{"formula": "tetragonal ZrSiO4", "sg": "I4_1/amd, No. 141", "case": "Va_O–Al_Si center, charge +2, spin 1/2, about C1 symmetry, nucleus: Zr with 8 O at 2.11 to 2.31 Å, 2.18 Å from the atom with the most spin", "xc": "r2SCAN on HSE06 geometries", "quadrupole coupling eQVzz/h of ⁹¹Zr [MHz]": -21.5, "net spin on the atom (in its Voronoi cell) [electrons]": -0.011}